First-principles data

crystal; space group; system; theory; remark; energy of substitution [eV]
NiIn₅; I4/mcm; substitutional lead on the indium site (PbIn) (10-fold site), 1 in 20; r2SCAN+SOC; -; 0.63
Zr₅Si₄; P6₃/mcm; substitutional indium on the silicon site (InSi) (13-fold site), 1 in 16; vdW-DF-cx; doubtful: it includes the strain energy of another functional's geometry; 1.44
FeRh₄Si₂; R3̄m; substitutional chromium on the iron site (CrFe), 1 in 4; PET-OMat-S (machine-learned potential); -; 0.19
La₃FeAl₃Si₂; P31m; substitutional arsenic on the silicon site (AsSi), 1 in 6; r2SCAN+rVV10; doubtful: it includes the strain energy of another functional's geometry; -1.44
LaBiAl2O6; R3; Ti substituting for Bi, 1 in 4; SevenNet-l3i5 (machine-learned potential); -; -3.04
CrN; I4/m; W substituting for Cr, 1 in 12; r²SCAN; -; 0.57
CsC₂N₂I₃; Pmmn; substitutional oxygen on the nitrogen site (ON), 1 in 8; r²SCAN; -; -1.68
Zr₂PdNi₃In₂; P4̄m2; substitutional titanium on the zirconium site (TiZr), 1 in 8; N12; doubtful: it includes the strain energy of another functional's geometry; 0.45
Mg4Ta3TiN8; R-3m; C substituting for N (next to 3 Mg, 2 Ta and 1 Ti), 1 in 16; SevenNet-0 (machine-learned potential); -; 1.64
HfS₃; P2₁/m; substitutional vanadium on the hafnium site, 1 in 8; PET-OMat-S+D3(BJ) (machine-learned potential); -; 2.83
TlPbBr₃; Cmcm; substitutional selenium on the bromine site (SeBr) (2-fold site), 1 in 18; HSE; -; 2.15
SrAl; Cmcm; Sn substituting for Al (4-fold site), 1 in 16; MACE-MPA-0 (machine-learned potential); -; -0.74